| Crystal | System | Method | E_strained − E_unstrained [meV/atom] | Uniaxial stress (tension positive) [N/m] |
|---|---|---|---|---|
| Sb2SnTe4 | freestanding sheet, in-plane uniaxial ε = +1.5%, ⊥ shortest lattice translation | PET-MAD-S 1.6 (machine-learned potential) | 0.889 | 0.796 |